Simulation summary

Calculations on half-Heusler TaCoSn (F-43m) (temperature: 300) with derived from AMSET without the carriers' screening of phonons (r²SCAN's bands fitted to HSE06's, with spin-orbit coupling), and from the phonons' Boltzmann equation (r²SCAN) yield a peak p-type ZT at 900 K with the lattice thermal conductivity scaled from 300 K of 0.81. Calculations on tetragonal Ag4MgCdGe2Te8 (P-4, #81) (temperature: 300) with derived from AMSET without the carriers' screening of phonons (r²SCAN's bands fitted to HSE06's, with spin-orbit coupling), and from the phonons' Boltzmann equation (r²SCAN) yield a peak p-type ZT at 900 K with the lattice thermal conductivity scaled from 300 K of 2.78. Calculations on monoclinic Ag2InGaTe2Se2 (C2, #5) (temperature: 300) with derived from AMSET without the carriers' screening of phonons (r²SCAN's bands fitted to HSE06's, with spin-orbit coupling), and from the phonons' Boltzmann equation (r²SCAN) yield a peak p-type ZT at 900 K with the lattice thermal conductivity scaled from 300 K of 2.20. With derived from AMSET without the carriers' screening of phonons (r²SCAN's bands fitted to HSE06's, with spin-orbit coupling), and from the phonons' Boltzmann equation (r²SCAN), we obtain for La3Au3BiSb3 (R3c) (temperature: 300) a peak p-type ZT at 900 K with the lattice thermal conductivity scaled from 300 K of 2.89. Calculations on Ag2MgGeSe4 (I-42m) (temperature: 900, bands: hse06, carriers: holes, doping: 19) with derived from AMSET without the carriers' screening of phonons (r²SCAN's bands fitted to HSE06's, with spin-orbit coupling), and from the phonons' Boltzmann equation (r²SCAN) yield a peak p-type ZT at 900 K with the lattice thermal conductivity scaled from 300 K of 1.70. Calculations on CdZnAs4 (F222) (temperature: 300) with derived from AMSET without the carriers' screening of phonons (r²SCAN's bands fitted to HSE06's, with spin-orbit coupling), and from the phonons' Boltzmann equation (r²SCAN+rVV10) yield a peak p-type ZT at 900 K with the lattice thermal conductivity scaled from 300 K of 1.51. With derived from AMSET without the carriers' screening of phonons (r²SCAN's bands fitted to HSE06's, with spin-orbit coupling), and from the phonons' Boltzmann equation (r²SCAN), we obtain for cubic ThRhSb (F-43m, #216) (temperature: 300) a peak p-type ZT at 900 K with the lattice thermal conductivity scaled from 300 K of 1.89. Calculations on half-Heusler TaFeSb (F-43m) (temperature: 300) with derived from AMSET without the carriers' screening of phonons (r²SCAN's bands fitted to HSE06's, with spin-orbit coupling), and from the phonons' Boltzmann equation (r²SCAN) yield a peak p-type ZT at 900 K with the lattice thermal conductivity scaled from 300 K of 0.61. With derived from AMSET without the carriers' screening of phonons (r²SCAN's bands fitted to HSE06's, with spin-orbit coupling), and from the phonons' Boltzmann equation (r²SCAN), we obtain for cubic PaCoSn (F-43m, #216) (temperature: 300) a peak p-type ZT at 900 K with the lattice thermal conductivity scaled from 300 K of 1.10. With derived from AMSET without the carriers' screening of phonons (r²SCAN's bands fitted to HSE06's, with spin-orbit coupling), and from the phonons' Boltzmann equation (r²SCAN+rVV10), we obtain for orthorhombic PdAu2SiSe4 (Ibam, #72) (temperature: 300) a peak p-type ZT at 900 K with the lattice thermal conductivity scaled from 300 K of 1.09. Calculations on K3OI (Pm-3m) (temperature: 900, bands: hse06, carriers: holes, doping: 19) with derived from AMSET without the carriers' screening of phonons (r²SCAN's bands fitted to HSE06's, with spin-orbit coupling), and from the phonons' Boltzmann equation (r²SCAN) yield a peak p-type ZT at 900 K with the lattice thermal conductivity scaled from 300 K of 0.85. With derived from AMSET without the carriers' screening of phonons (r²SCAN's bands fitted to HSE06's, with spin-orbit coupling), and from the phonons' Boltzmann equation (r²SCAN), we obtain for CuPt-ordered Ga2AsP a peak p-type ZT at 900 K with the lattice thermal conductivity scaled from 300 K of 0.27. With derived from AMSET without the carriers' screening of phonons (r²SCAN's bands fitted to HSE06's, with spin-orbit coupling), and from the phonons' Boltzmann equation (r²SCAN), we obtain for LiTiCoSi (F-43m) (temperature: 300) a peak p-type ZT at 900 K with the lattice thermal conductivity scaled from 300 K of 0.61. With derived from AMSET without the carriers' screening of phonons (r²SCAN's bands fitted to HSE06's, with spin-orbit coupling), and from the phonons' Boltzmann equation (r²SCAN+rVV10), we obtain for monoclinic Pt2SnSiSe2 (P21, #4) (temperature: 300) a peak p-type ZT at 900 K with the lattice thermal conductivity scaled from 300 K of 0.91. With derived from AMSET without the carriers' screening of phonons (r²SCAN's bands fitted to HSE06's, with spin-orbit coupling), and from the phonons' Boltzmann equation (r²SCAN), we obtain for La3Cu3BiSb3 (R3c) (temperature: 300) a peak p-type ZT at 900 K with the lattice thermal conductivity scaled from 300 K of 1.67. Calculations on tetragonal Mg2HgTe3 (I-4m2, #119) (temperature: 300) with derived from AMSET without the carriers' screening of phonons (r²SCAN's bands fitted to HSE06's, with spin-orbit coupling), and from the phonons' Boltzmann equation (r²SCAN) yield a peak p-type ZT at 900 K with the lattice thermal conductivity scaled from 300 K of 0.96. Calculations on antiperovskite Ca3BiN (Pm-3m, #221) with derived from AMSET without the carriers' screening of phonons (r²SCAN's bands fitted to HSE06's, with spin-orbit coupling), and from the phonons' Boltzmann equation (r²SCAN) yield a peak p-type ZT at 900 K with the lattice thermal conductivity scaled from 300 K of 0.33. With derived from AMSET without the carriers' screening of phonons (r²SCAN's bands fitted to HSE06's, with spin-orbit coupling), and from the phonons' Boltzmann equation (r²SCAN), we obtain for CsGaP2 (P21/c) a peak p-type ZT at 900 K with the lattice thermal conductivity scaled from 300 K of 1.07. Calculations on Heusler Ru2TiSi with derived from AMSET without the carriers' screening of phonons (r²SCAN's bands fitted to HSE06's, with spin-orbit coupling), and from the phonons' Boltzmann equation (r²SCAN) yield a peak p-type ZT at 900 K with the lattice thermal conductivity scaled from 300 K of 0.33. With derived from AMSET without the carriers' screening of phonons (r²SCAN's bands fitted to HSE06's, with spin-orbit coupling), and from the phonons' Boltzmann equation (r²SCAN+rVV10), we obtain for orthorhombic Y3InSe6 (Cmc21, #36) a peak p-type ZT at 900 K with the lattice thermal conductivity scaled from 300 K of 0.38. Calculations on monoclinic YGeSbTe4 (Cm, #8) with derived from AMSET without the carriers' screening of phonons (r²SCAN's bands fitted to HSE06's, with spin-orbit coupling), and from the phonons' Boltzmann equation (r²SCAN+rVV10) yield a peak p-type ZT at 900 K with the lattice thermal conductivity scaled from 300 K of 0.75.